DFT results

Calculations on free holes in double perovskite La2MgGeO6 with HSE06 + SOC yield a thermopower S with 1e+18 carriers/cm³ at 300 K of 773 uV/K, a thermopower S with 1e+19 carriers/cm³ at 300 K of 575 uV/K, a thermopower S with 1e+20 carriers/cm³ at 300 K of 377 uV/K and a thermopower S with 1e+21 carriers/cm³ at 300 K of 184 uV/K. Calculations on La3YO6 (R-3) with r²SCAN yield a wavenumber ν̃ of the most intense IR line of 268 cm⁻¹, a maximum IR mode intensity of 3746 km/mol, a total intensity of the IR-active modes of 9173 km/mol and a frequency of the highest polar LO mode of 566 cm⁻¹.